Computed values

Calculations on Cd₃Zn₃TeS₃Se₂ (No. 8) with r²SCAN yield a formation energy of -0.78 eV per atom.